Formula & Space group & Functional & Cell volume per atom [Å3/atom] \\
\hline
wolframite-type ScTaO4 & P2/c & SevenNet-l3i5+D3(BJ) (machine-learned potential) & 11.8 \\
hexagonal TiAl & P$\bar{6}$m2 & r2SCAN & 16.5 \\